Calculated properties

When the Cu(P(CH3)3)(acac) + HCHO thermal ALD process for Cu on Cu(111) (doses: 10 Pa for 2 s then 100 Pa for 10 s, with 5 s purges, acac: acetylacetonate) is calculated with a mean-field microkinetic model on r2SCAN+rVV10//rev-vdW-DF2 (worse than guessing on published processes) (remark: this model missed its lab check; the model has no sink for the precursor's carbon, so any that stays limits growth; unlimited, CVD-like growth from an endless supply of gas), the net Cu loading per cycle at T = 100 °C is 13000 atoms/nm².
When thermal ALD of CuAl2 on Al-terminated θ-CuAl2(001) from Cu(hfac)(vtms), then AlH(CH3)2 (doses: 10 Pa for 2 s then 100 Pa for 10 s, with 5 s purges, hfac: hexafluoroacetylacetonate, vtms: vinyltrimethylsilane, SiC5H12) is calculated with a mean-field microkinetic model on RPBE//rev-vdW-DF2 (worse than guessing on published processes) (remark: this model missed its lab check; the model has no sink for the precursor's carbon, so any that stays limits growth; saturation is unsure, as dense layers rebuild the surface; the cycles deposit an excess of the co-reactant's metal, with solid C favoured; the co-reactant alone keeps depositing its own metal), the net Cu loading per cycle at T = 400 °C is 0.00 atoms/nm².